First-principles data

Within r2SCAN meta-GGA, Sb substituting for Te (next to 1 Cd and 3 Zn) in CdZn7S6Te2 (Cm) (1 in 4) is found to have a computed largest gap near EF of 0.439 eV and a computed gap between the highest occupied and lowest unoccupied levels of 0.000 eV.

Substitutional F on the N site (FN) in boron nitride (F-43m) (site fraction 1/16) was studied in DFT (PBEsol), where its reflectivity R(λ = 589 nm) equals 22.98 %, its 589 nm refractive index equals 1.266, its imaginary refractive index (589 nm) equals 1.200, its 193 nm refractive index equals 2.353 and its imaginary refractive index (193 nm) equals 0.073.